Calculated properties

Compound  System  Method  Result
alpha-cristobalite SiO₂ (101) surface, single silanol coverage 4.9 /nm²  reaction O-Zr(NEtMe)3* + NH3 → O-Zr(NH2)(NEtMe)2* + HNEtMe (co-reactant's ligand exchange; following O-H* + Zr(NEtMe)4 → O-Zr(NEtMe)3* + HNEtMe; the grafted Zr is bonded to one O and one OH of the surface), 1.63 nm² cell  r2SCAN+rVV10  interatomic distance of the newly created Zr-N bond in the reaction product 2.07 Å; interatomic distance of the newly created H-O bond in the reaction product 0.99 Å
β-Si3N4(0001) with 6.0 NH2 and 6.0 NH per nm²  reaction N-H* + Zr(NMe2)4 → N-Zr(NMe2)3* + HNMe2 (first ligand exchange), 1.50 nm² cell  r2SCAN+rVV10  interatomic distance of the newly created Zr-N bond in the reaction product 2.14 Å